Within PBEsol at r2SCAN's lattice, the (B_Ga + V_Ga) complex in GaAs (gallium(III) arsenide) (Cs geometry, charge q = -1) is found to have a mean bond length d_B–As from the defect B to its 4 nearest As atoms (64-atom host supercell, 1×1×1 k-mesh) of 2.162 Å.